First-principles data

When the first transition state in the aqueous cleavage of the B-O bond of B(OH)2-OSi(OH)3 (a cluster model of borosilicate glass) by OH⁻ (6 further explicit waters, etchant at 1 mol/L, associative path; at this point: B-O forms) is calculated with ωB97M-V/SMD//B3LYP-D4, the B(central)–O(leaving) Wiberg index is 0.87, the IAO charge on the central B atom is 0.90 e, the q_IAO(leaving O) is -0.88 e and the Wiberg bond order of the B–O bond being formed is 0.31.
We ran ωB97M-V/SMD//B3LYP-D4 on the third transition state in the aqueous cleavage of the B-O bond of B(OH)2-OSi(OH)3 (a cluster model of borosilicate glass) by OH⁻ (2 further explicit waters, etchant at 1 mol/L, associative path; at this point: B-O breaks) and found that its B(central)–O(leaving) Wiberg index is 0.23, its IAO charge on the central B atom is 0.91 e and its q_IAO(leaving O) is -1.06 e.
We ran ωB97M-V/SMD//B3LYP-D4 on the second transition state in the aqueous cleavage of the B-O bond of B(OH)2-OSi(OH)3 (a cluster model of borosilicate glass) by water (2 further explicit waters, in pure water, associative path; at this point: 3 H transfers) and found that its B(central)–O(leaving) Wiberg index is 0.57, its IAO charge on the central B atom is 0.89 e and its q_IAO(leaving O) is -0.84 e.